First-principles data

substrate-free HfO₂ film 2 cation layers thick, cut parallel to the (010) plane of the non-polar Pbcn crystal, Miller indices referred to a 4.9 × 5.7 × 5.2 Å cell, clean surface by PBEsol on r²SCAN+rVV10 geometries (remark: not checked against measurements) -> surface energy (mean of both faces) 1.36 J/m^2, E − E(bulk monoclinic P21/c) 1217.8 meV per cation, energy of the uncleaved crystal above the bulk monoclinic phase (space group P21/c) 133.1 meV per cation, magnitude of the vacuum-level step across the film 0.00 eV
unsupported (010) nanosheet comprising 6 cationic layers of orthorhombic Pca21-ZrO₂, uncapped slab with 2×1 periodicity, polar axis ∥ c by r²SCAN+rVV10 (remark: not checked against measurements) -> surface energy (mean of both faces) 1.96 J/m^2, E − E(bulk monoclinic P21/c) 581.9 meV per cation, energy of the uncleaved crystal above the bulk monoclinic phase (space group P21/c) 34.8 meV per cation, magnitude of the vacuum-level step across the film 0.00 eV
substrate-free Hf₀.₅Zr₀.₅O₂ film 6 cation layers thick, cut parallel to the (100) plane of the non-polar Pbcn crystal, indexing basis (a, b, c) = (4.9, 5.7, 5.2) Å, interleaved Hf and Zr planes, ε∥ = -1.5% (biaxial), both faces bare by one-shot HSE06 on r²SCAN+rVV10 orbitals and geometries (remark: not checked against measurements; it may have no barrier to the lower form; only metastable) -> surface energy (mean of both faces, relative to the equally strained crystal) 2.05 J/m^2, formation energy from unstrained monoclinic (P21/c) bulk 709.8 meV per cation